Simulation summary

According to LDA, Ba₈Te₂SeSI₄ (space group #71) (remark: doubtful: it includes the strain energy of another functional's geometry) has an energy of mixing from Ba4TeSI2 and Ba4TeSeI2 in the Cmmm structure of 0.668 meV/atom.